Calculated properties

Task: estimate the PBEsol result for an arsenic-on-sulfur substitution (site 1 of 3) in GaMnLa3S7 (P6_3) (sublattice concentration 1/14) (remark: not the ground state; doubtful: the moment doesn't fit the electron count, so bands are partly filled on this k-mesh).
Answer: net spin moment of the cell 8.5 μB and largest spin moment on one atom 3.739 μB

Q: What does HSE06 give for a (001)-oriented AlPt6Mg5 surface (Immm) (18.7 Å slab) (remark: doubtful: it includes the strain energy of another functional's geometry)?
A: The surface energy is 1.53 J/m².

Q: What does r2SCAN+rVV10 give for a (11-20)-oriented Co2BaF6 surface (P-31m) (8.0 Å slab)?
A: The electron affinity is 3.60 eV.

Task: estimate the PET-OMAD-S (machine-learned potential) result for Al4RhRu3 (I4/mmm).
Answer: lowest optical phonon at the zone centre (negative if imaginary) 146.3 cm⁻¹

Task: estimate the HSE06 result for VKCl6 (F-43m).
Answer: formation energy -1.31 eV per atom

Q: What does r2SCAN give for a (110)-oriented ordered PbSnS1.5Se0.5 surface (P4mm) (14.7 Å slab)?
A: The ionization potential is 4.08 eV.

Task: estimate the PET-OMat-S (machine-learned potential) result for W2Zr2C3 (R-3m).
Answer: lowest optical phonon at the zone centre (negative if imaginary) 74.55 cm⁻¹

Q: What does PET-MAD-S 1.6 (machine-learned potential) give for a gold-on-copper substitution (6-fold site) in In3Cu3Ni4 (P-3m1) (sublattice concentration 1/9)?
A: The substitution energy is -0.20 eV.

Task: estimate the optB86b-vdW result for PtCaP (P-6m2).
Answer: density of states within about 0.2 eV of the Fermi level 0.401 states/eV per atom and mean Fermi velocity 6.888 10⁵ m/s

Q: What does PET-OMat-S (machine-learned potential) give for Hg substituting for In (site 1 of 2) in In2PbBr6 (R3) (1 in 8)?
A: The substitution energy is 1.90 eV.

Q: What does HSE06 give for a neutral antimony-site vacancy in ordered Ba0.5Sr0.5AgSb (P-3m1) (24-site supercell) (remark: doubtful)?
A: The net spin moment of the cell is 0.500 μB and the largest spin moment on one atom is 0.032 μB.

Task: estimate the r2SCAN result for the (010) surface of Na2TiNi2S4 (C2/m) (7.0 Å film).
Answer: surface energy 0.75 J/m²